First-principles data

Mg6NiRh5 (Immm)
functional: r²SCAN
ρ × λ (worst axis): 11.0 ×10⁻¹⁶ Ω m²

CaRuF6 (P312)
functional: r²SCAN
net magnetic moment μ: 0.00 μB/atom

CrSnSe3 (R-3)
functional: r²SCAN
chromium site moment: 2.80 μB
tin site moment: -0.06 μB
selenium site moment: -0.14 μB

Au3Si (Pmmn)
functional: r²SCAN
volume: 17.6 Å³/atom